| Compound | Space group | Functional | Remark | Energy relative to the R3m order [meV/atom] |
|---|---|---|---|---|
| Mo3WSe8 | No. 6 | r2SCAN+rVV10 | doubtful: it includes the strain energy of another functional's geometry | 0.524 |
| Ti2Ta2Ru2Co3Ni3 | No. 1 | DFT-PBEsol | doubtful: the cells may differ in a second way, such as a distortion that only some of them made, so their differences needn't come from the stated change | -5.957 |